At the SevenNet-0 (machine-learned potential) level, Sc4SiSe3 (I4/mmm, No. 139) shows an elastic constant C44 of 19.64 GPa, a Poisson's ratio from the Hill-averaged bulk and shear moduli of 0.314, a polycrystalline longitudinal sound velocity of 5.146 km s⁻¹, a polycrystalline transverse sound velocity of 2.681 km s⁻¹ and a Debye temperature Θ_D from the average sound velocity of 324.2 K.

At the BEEF-vdW level, MnFeCo2Ni4 (C2/m) shows a D(E) averaged from about 0.4 eV below to about 0.4 eV above E_F of 1.044 states/eV per atom, a spin polarization around the Fermi energy of -22.21 % and a largest local magnetic moment (spin contribution) of 2.960 μB.

At the WC level, Ga2Al2BAs5(11-20) (R3m, No. 160) (t_film = 5.8 Å) shows a valence band maximum below the vacuum level of 4.64 eV.

According to LDA, the V_Ca⁰ defect in Ca2La3Sn3 (P63/mcm, No. 193) (32-atom simulation cell) has a D(E) averaged from about 0.4 eV below to about 0.4 eV above E_F of 0.509 states/eV per atom.

At the r2SCAN+SOC level, La3Y2(10-11) (R-3m, No. 166) (t_film = 9.3 Å) shows an E_surf of 0.96 J/m^2.

According to r²SCAN, Ti2MoN3 (P4/mmm) has a D(E) averaged from about 0.4 eV below to about 0.4 eV above E_F of 0.690 states/eV per atom.

At the HSE level, the Sn_Ti defect (site 2 of 4) in ordered Zr0.5Ti0.5N (P4mm, No. 99) (doped with 12.5% tin) shows a D(E) averaged from about 0.4 eV below to about 0.4 eV above E_F of 0.336 states/eV per atom.

At the PET-OMat-S (machine-learned potential) level, NbSnTeS2Se (Cm) (remark: doubtful: it includes the strain energy of another functional's geometry) shows a formation enthalpy of -0.49 eV/atom.

According to r2SCAN+rVV10, the Cu_Sn defect in strontium orthostannate (Sr2SnO4) (Cmce, No. 64) (substitution level 1/4) has an energy of substitution of 5.18 eV.

At the r²SCAN level, the Ge_Si defect (site 4 of 4) in Co5Ni3Si4 (Pm, No. 6) (substitution level 1/8) shows a D(E) averaged from about 0.4 eV below to about 0.4 eV above E_F of 0.777 states/eV per atom.

At the r²SCAN level, Mo6PtGa (Pm-3, No. 200) shows a lattice constant a of 4.964 Å.

At the GGA-PBEsol level, Nb3Ga2C (P4132) shows a computed bandgap energy of 0.00 eV.

At the MACE-MPA-0 (machine-learned potential) level, the O_N defect in LaIrSiN (P4/nmm, No. 129) (substitution level 1/8) shows an energy of substitution of -2.83 eV.

At the GGA-PBEsol level, LuBiO4(010) (C2/c, No. 15) (t_film = 16.4 Å) shows an E_surf of 1.42 J/m^2.

According to LDA, the Cd_Li defect (site 2 of 2) in CsLi2YBr6 (P1, No. 1) (substitution level 1/6) (remark: doubtful: it includes the strain energy of another functional's geometry) has an energy of substitution of 3.36 eV.

According to HSE, a neutral V-on-W antisite (8-fold site) in Ti2V2W3 (R-3m) (28-atom cell, from the pure elements) (remark: doubtful: it includes the strain energy of another functional's geometry) has a formation energy of 0.24 eV.

According to GGA-PBEsol, CaY3Zr2N6(100) (C2/m, No. 12) (t_film = 7.1 Å) has an E_surf of 1.40 J/m^2.

According to HSE, Y6In5Ga(100) (Cmmm, No. 65) (t_film = 7.8 Å) has a D(E) averaged from about 0.2 eV below to about 0.2 eV above E_F of 0.833 states/eV per atom.

At the GGA-PBEsol level, NbMoN(11-20) (P3m1, No. 156) (t_film = 7.7 Å) shows an E_surf of 2.59 J/m^2.

According to r²SCAN, the (100) surface of Si4CGe3 (I-42m) (5.2 Å film) has a work function φ of 4.59 eV.

According to GGA-PBEsol, the (111) surface of Tl2ReCl6 (Fm-3m) (22.5 Å film) (remark: not the ground state) has a magnetic moment per atom of 0.33 μB/atom.

According to PET-OMat-S (machine-learned potential), the Hf_Sc defect (5-fold site) in Sc2Zn2O5 (R3m, No. 160) (substitution level 1/8) has an energy of substitution of 0.61 eV.

According to GGA-PBEsol, the Li_Se⁰ defect in RbLiSe (P4/nmm, No. 129) (24-atom simulation cell) has a total magnetic moment per cell of 1.001 μB and a largest local magnetic moment (spin contribution) of 0.030 μB.

At the GGA-PBEsol level, Fe substituting for Ru (site 1 of 2) in TiTaRu2 (Cmmm) (1 in 12) shows a D(E) averaged from about 0.4 eV below to about 0.4 eV above E_F of 0.843 states/eV per atom, a spin polarization around the Fermi energy of 8.56 %, a total magnetic moment per cell of 1.846 μB and a largest local magnetic moment (spin contribution) of 1.623 μB.